DFT results

compound	system	functional	remark	C_Q(¹⁷O) [MHz]
low-density amorphous InGaZnO<sub>4</sub> (5.53 g/cm³)	O atom (bonded to 3 In and 1 Ga; 2.96 Å from the defect) at interstitial H (charge +1; as a hydroxyl; nearest metals Ga at 2.3 Å, Ga at 2.3 Å, Zn at 2.5 Å, In at 2.9 Å and In at 3.0 Å)	LAK on r²SCAN geometries	such values missed their lab check; a learned potential made the glass; includes a lasting rearrangement of the glass	-3.15